When the O recoil in InGaZnO$_4$ (layered, Ga/Zn-ordered structure, axes b < a < c, bonded to 2 Ga and 2 Zn, 182-atom cell at 0 K, kicked along [0.08 1 0.03], 40° from pointing at a bonded neighbour, on a line that passes 0.6 Å from the O atom 3.2 Å ahead) is calculated with r2SCAN molecular dynamics (remark: may be off, as a trajectory didn't conserve energy well), the highest kinetic energy reached by any atom except the primary knock-on atom after a recoil of 15.7 eV is 1.5 eV and the highest kinetic energy reached by any atom except the primary knock-on atom after a recoil of 17.2 eV is 1.8 eV.